DFT results

r2SCAN with a full core hole predicts that an O atom (neighbours Zn at 2.14 Å (which has 4 O), In at 2.28 Å (6 O), In at 2.30 Å (6 O), In at 2.33 Å (6 O), In at 2.42 Å (6 O)) in InGaZnO4 quenched into the amorphous state at 3 K ps⁻¹ (quenched sample no. 4, free of defects, convolved with a 1 eV broadening function, energies calibrated on the observed peak of ZnO) (remark: not checked against measurements; a learned potential made the glass) has a peak cross-section of the O K-edge absorption (the only peak) of 1.46 Mb.